{"formula": "hydrogenated amorphous silicon carbon nitride (SiCN:H) with 39 at.% H (model composition Si36N22C28H54)", "case": "reaction Si-CH3 + H2S → Si-SH + CH4 of one molecule with one Si-CH3 bond, a single 1.87 Å bond, picked for its low product energy, between the attacked Si (bound to 2 N, 2 C) and the leaving C (bound to 3 H, 1 Si, angles to the bond 109°, 110°, 114°)", "xc": "r²SCAN+rVV10", "remark": "this method missed its lab check on reaction energies; the glass is a bond-switching model", "G(products) − G(reactants) at 25 °C with the by-product in the gas phase and each gas at 1 bar [eV]": -0.92, "G(products) − G(reactants) at 400 °C with the by-product in the gas phase and each gas at 1 bar [eV]": -0.85, "G(products) − G(reactants) at 900 °C with the by-product in the gas phase and each gas at 1 bar [eV]": -0.75}